BEEF-vdW predicts that CdSn5Te6 (C2/m) (+2% biaxial strain in the (001) plane) has a volume of 34.0 Å³/atom.
LAK gives MgMnPt2N (#123) (remark: not the ground state) a magnetic moment of 0.76 μB/atom.